First-principles data

r2SCAN+U run on Lu2Co(SO4)2(TeO3)2 (space group P-1) finished: mean phonon frequency (Lu) = 128 cm-1, mean phonon frequency (Co) = 214 cm-1, mean phonon frequency (Te) = 186 cm-1, mean phonon frequency (S) = 691 cm-1, mean phonon frequency (O) = 480 cm-1
HSE06+SOC run on MgBeSn₂P₄ (space group I-4), holes in the valence band finished: Seebeck coefficient at 900 K (doping 1e+18 per cm³) = 689 μV/K, Seebeck coefficient at 900 K (doping 1e+19 per cm³) = 491 μV/K, Seebeck coefficient at 900 K (doping 1e+20 per cm³) = 298 μV/K, Seebeck coefficient at 900 K (doping 1e+21 per cm³) = 130 μV/K
r2SCAN+rVV10 run on Rb₂Te₂ (space group Pbam) finished: rms displacement at 298 K (Rb, a) = 0.158 Å, rms displacement at 298 K (Rb, b) = 0.154 Å, rms displacement at 298 K (Rb, c) = 0.163 Å, rms displacement at 298 K (Te, a) = 0.159 Å, rms displacement at 298 K (Te, b) = 0.147 Å, rms displacement at 298 K (Te, c) = 0.134 Å
r2SCAN+SOC run on stillwellite-type BaBAsO₅, holes in the valence band finished: Seebeck coefficient at 900 K (doping 1e+18 per cm³) = 740 μV/K, Seebeck coefficient at 900 K (doping 1e+19 per cm³) = 542 μV/K, Seebeck coefficient at 900 K (doping 1e+20 per cm³) = 342 μV/K, Seebeck coefficient at 900 K (doping 1e+21 per cm³) = 132 μV/K
HSE06+SOC run on AgAuP3 (space group C2/m), holes finished: Seebeck coefficient at 900 K (doping 1e+18 per cm³) = 39 μV/K, Seebeck coefficient at 900 K (doping 1e+19 per cm³) = 349 μV/K, Seebeck coefficient at 900 K (doping 1e+20 per cm³) = 199 μV/K, Seebeck coefficient at 900 K (doping 1e+21 per cm³) = 91 μV/K
HSE06+SOC run on Ba4Au2AsP (space group P2/m), electrons finished: highest power factor over relaxation time (300 K) = 7.0 ×10¹⁰ W/(m K² s), highest power factor over relaxation time (600 K) = 19 ×10¹⁰ W/(m K² s), highest power factor over relaxation time (900 K) = 31 ×10¹⁰ W/(m K² s)
HSE06+SOC run on Ag4(SO4)Te (space group P213), electrons finished: highest power factor over relaxation time (300 K) = 2.3 ×10¹⁰ W/(m K² s), highest power factor over relaxation time (600 K) = 6.3 ×10¹⁰ W/(m K² s), highest power factor over relaxation time (900 K) = 11 ×10¹⁰ W/(m K² s)
r2SCAN+SOC run on rock-salt LaAs (remark: The undoped crystal's own electrons and holes change the coefficient by 10 μV/K or more up to 10¹⁹ per cm³ at 300 K, up to 10²⁰ at 600 K and up to 10²⁰ at 900 K, and the second set's often at heavier doping and lower temperature too. Those values, of which some even have their sign reversed, hang on the overlap, and on giving electrons and holes the same relaxation time. r2SCAN can close a real gap. HSE06 gives these bands no gap) finished: undoped carriers of each sign (300 K) = 1.4e+19 per cm³, undoped carriers of each sign (600 K) = 3.4e+19 per cm³, undoped carriers of each sign (900 K) = 6.7e+19 per cm³